Calculated properties

Crystal, Symmetry, Case, Functional, Fe–Si nearest-neighbour bond length for charge +2 [Å], Fe–Si nearest-neighbour bond length for charge +1 [Å]
tetragonal GeSi3, #115, "Fe interstitial, ordered phase of the alloy", DD-RSH-CAM, 2.50, 2.46